First-principles data

crystal; theory; Zr-C distance in the transition state (breaking bond) [Å]; magnitude of the transition state's imaginary frequency (rigid slab) [cm-1]; net Bader charge on the adsorbate in the transition state [e]; zero-point correction to the forward barrier [eV]
the reaction Zr(CH3)I3* → ZrI3* + CH3* on Al-terminated D023-ZrAl3(110); rev-vdW-DF2; 3.89; 8; -1.26; -0.01